r2SCAN+D3(BJ) run on Al3Pt2Y [P-3m1], neutral Pt vacancy, supercell of 54 atoms (remark: doubtful) finished: DOS near EF (about ±0.4 eV) = 0.360 states/eV per atom